{"compound": "hexagonal Be2Cu3Th3Si", "space_group": "P-62m", "method": "DFT-r2SCAN", "formation energy [eV/atom]": -0.22}
{"compound": "YZrAs2", "space_group": "P63/mmc", "method": "DFT-r2SCAN", "formation energy [eV/atom]": -1.54}
{"compound": "tetragonal Ru6CrV4Te", "space_group": "I4/mmm", "method": "DFT-r2SCAN", "formation energy [eV/atom]": -0.22}
{"compound": "BiBO3", "space_group": "P213", "method": "DFT-r2SCAN", "formation energy [eV/atom]": -1.89}
{"compound": "monoclinic Ta4Sr3O13", "space_group": "P2_1", "method": "r2SCAN+rVV10", "formation energy [eV/atom]": -3.34}
{"compound": "rhombohedral Sc2GeSe", "space_group": "R-3m", "method": "DFT-HSE06", "formation energy [eV/atom]": -1.38}
{"compound": "cubic Al7Pd16Hf6", "space_group": "Fm-3m", "method": "DFT-r2SCAN", "formation energy [eV/atom]": -0.86}
{"compound": "CaUSb2", "space_group": "R-3m", "method": "DFT-r2SCAN", "formation energy [eV/atom]": -0.93}
{"compound": "orthorhombic Bi2Ga6Rh8Ba", "space_group": "Immm", "method": "DFT-r2SCAN", "formation energy [eV/atom]": -0.67}
{"compound": "rhombohedral AuLa2Rb3S4", "space_group": "R-3m", "method": "DFT-r2SCAN", "formation energy [eV/atom]": -1.79}
{"compound": "tetragonal SnAl2CdAs4", "space_group": "I-4", "method": "r2SCAN+rVV10", "formation energy [eV/atom]": -0.38}
{"compound": "Gd15BiO24", "space_group": "R3", "method": "DFT-r2SCAN", "formation energy [eV/atom]": -3.46}